H atom transfer from adsorbed AlHCl2 to the Al-terminated Al3Ti(110) surface, leaving AlCl2* by rev-vdW-DF2 → transition-state Al–H bond length for the bond being broken 2.85 Å, ν_imag of the transition state (magnitude, slab frozen) 483 cm⁻¹, q_ads(TS), net Bader charge -1.44 e, ΔZPE‡ (forward) -0.07 eV
InGaZnO4 (space group P2/m), Si on Ga's site next to Si on Ga's site, Ga and Zn ordered in rows, charge +2 by DFT-r2SCAN → average partial charge from Bader analysis of 2 oxygen atoms 1.4 Å away from the defect center -1.50 e, average partial charge from Bader analysis of 4 oxygen atoms 2.4 Å away from the defect center -1.49 e, average partial charge from Bader analysis of 4 zinc atoms 2.8 Å away from the defect center 1.34 e, average partial charge from Bader analysis of 2 oxygen atoms 3.4 Å away from the defect center -1.49 e, average partial charge from Bader analysis of 2 gallium atoms 3.6 Å away from the defect center 1.93 e
SiN on Al/Ir-terminated IrAl(110) by rev-vdW-DF2 → d_min(N–Al), adsorbate N to surface Al 1.97 Å, d_min(N–Ir), adsorbate N to surface Ir 2.25 Å, d_min(Si–Ir), adsorbate Si to surface Ir 2.44 Å, d_min(Si–Al), adsorbate Si to surface Al 2.68 Å, d_N–Si of the adsorbed species 1.77 Å
co-substituted Mg_Ga–O_N pair at the 180° (21-30) DW in wurtzite-phase GaN, IDB* domain wall, kink-to-kink distance 2½ cells, step carried by the kinks already present, charge 0, two-site defect at (0.333, 0.667, 0) and (-0.333, 0.333, 0) of the nonpolar parent unit cell, planar defect density of 1 per 87 Å² of wall by HSE06 on r2SCAN+rVV10 geometries (remark: not checked against measurements) → defect–wall interaction energy, with attraction counted as positive 0.243 eV, unsigned energy difference of the defect between the two domains 0.000 eV
unsupported 5-cation-layer ZrO2 (101) slab cleaved from the centrosymmetric orthorhombic Pbcn phase, indices in the a, b, c = 5.0, 5.6, 5.2 Å setting, adsorbate-free by r2SCAN on r2SCAN+rVV10 geometries (remark: not checked against measurements; the Pbcn crystal isn't quite a minimum; the film left that phase as it relaxed, and what it became depends on the search) → surface excess energy per unit area relative to the parent crystal, averaged over both sides 1.516 J/m², energy above the bulk monoclinic (P21/c) polymorph 893.4 meV per cation, absolute electrostatic potential energy difference between the vacuum regions on either side of the slab 0.94 eV
disordered RuO2 on Ru(0001) with an OH density of 3.8 nm⁻² (ruthenium native-oxide model), reaction OH* + BuSH → SBu* + H2O (BuSH = butanethiol), surface cell area 1.57 nm², p = 10 Pa by transition-state theory on rev-vdW-DF2//r2SCAN+rVV10 (remark: not checked against measurements; its electronic state is in doubt; one patch of a glass that a learned potential made; other bonds change too) → E_a,des of the gaseous product at 250 °C (Arrhenius) 0.93 eV, decadic logarithm of the rate constant for release of the gaseous product from the surface in s⁻¹ at 250 °C 7.8
CF2 on an a-SiO2 slab with surface densities of 2.1 trimethylsiloxy and 2.1 OH per nm², not dissociated, surface concentration 0.69E14 cm-2 by r2SCAN+rVV10 (remark: not checked against measurements; one small patch, and a learned potential made the glass; the surface is metastable, as it has a lower form; at best metastable, as a reacted form is lower in r2SCAN+rVV10) → E_ads (negative for stable adsorption) -0.33 eV
zinc-blende CdS (space group F-43m, cubic), Cr-on-Cd substitution by DD-RSH-CAM → minimum Cr–S interatomic distance in charge state +1 2.35 Å, Cr dopant offset from the lattice site at q = +1 0.09 Å, minimum Cr–S interatomic distance in charge state 0 2.45 Å, Cr dopant offset from the lattice site at q = 0 0.04 Å